Computed values

Compound	Space group	Case	Functional	Remark	Result
Nb₃Mo₂CN₄	Amm2, orthorhombic	-0.75% (001) biaxial strain	WC	-	density of states within about 0.2 eV of the Fermi energy 0.206 states/eV per atom; strain energy 3.011 meV/atom; average in-plane stress (tensile positive) -6.225 GPa
RuPtS4	Cmmm	-	PBE	-	density of states within about 0.2 eV of the Fermi energy 0.940 states/eV per atom
FeNiB₂	Amm2, orthorhombic	biaxially strained by -1.5% in the (001) plane, cell otherwise fixed	PBEsol	-	density of states within about 0.2 eV of the Fermi energy 0.452 states/eV per atom; avg. Fermi velocity vF 3.006 10⁵ m/s; spin polarization near the Fermi level 5.01 %; highest spin moment of any atom 0.860 μ_B; average in-plane stress (tensile positive) -10.82 GPa
Ag₃Cd	Pnnm, orthorhombic	biaxially strained by +1% in the (100) plane, cell otherwise fixed	PBE	-	density of states within about 0.2 eV of the Fermi energy 0.290 states/eV per atom; strain energy 2.081 meV/atom; average in-plane stress (tensile positive) 1.687 GPa
Zn₂CdPb	F4̄3m, cubic	-	PBEsol	doubtful	density of states within about 0.2 eV of the Fermi energy 0.355 states/eV per atom
AlGa	P4/mmm, tetragonal	under 8 GPa pressure	r²SCAN	doubtful	density of states within about 0.2 eV of the Fermi energy 0.323 states/eV per atom
Co₄HfZrSi₄	P4/mmm, tetragonal	uniaxial strain ε = +2.4% along [110]	PBEsol	-	density of states within about 0.2 eV of the Fermi energy 0.588 states/eV per atom; strain energy 6.832 meV/atom; σ (uniaxial, tension positive) 6.594 GPa
SnTiN2	R-3m	-	PBEsol	-	density of states within about 0.2 eV of the Fermi energy 0.177 states/eV per atom; avg. Fermi velocity vF 2.870 10⁵ m/s
CoNiAl₂	Pm, monoclinic	-	PBEsol	-	density of states within about 0.2 eV of the Fermi energy 0.646 states/eV per atom; spin polarization near the Fermi level -13.47 %; highest spin moment of any atom 0.493 μ_B
Co₂PdPtNi₂	P3m1, trigonal	uniaxial strain ε = +0.8% along [0001]	r2SCAN+rVV10	-	density of states within about 0.2 eV of the Fermi energy 0.997 states/eV per atom; spin polarization near the Fermi level -70.75 %; highest spin moment of any atom 2.104 μ_B
MoCo	Pm-3m	-	LDA	-	density of states within about 0.2 eV of the Fermi energy 2.007 states/eV per atom; avg. Fermi velocity vF 2.648 10⁵ m/s; spin polarization near the Fermi level -34.34 %; highest spin moment of any atom 1.232 μ_B
In₂VCS	P6̄m2, hexagonal	-	RPBE	-	density of states within about 0.2 eV of the Fermi energy 0.617 states/eV per atom; spin polarization near the Fermi level 49.49 %; highest spin moment of any atom 0.773 μ_B
In₃Ga	Cmmm, orthorhombic	under 2 GPa pressure	PBE	-	density of states within about 0.2 eV of the Fermi energy 0.447 states/eV per atom
ZrMoC₂	R3̄m, rhombohedral	uniaxial strain ε = -1.2% along [0001]	LDA	-	density of states within about 0.2 eV of the Fermi energy 0.324 states/eV per atom; avg. Fermi velocity vF 5.019 10⁵ m/s; strain energy 2.247 meV/atom; σ (uniaxial, tension positive) -5.543 GPa
ZrSnSe4	P2/m	on the lattice of ZrPtSe4	PBE+D3(BJ)	-	density of states within about 0.2 eV of the Fermi energy 0.125 states/eV per atom
Cd₃S₂Se	P3̄m1, trigonal	-	WC	doubtful	density of states within about 0.2 eV of the Fermi energy 0.115 states/eV per atom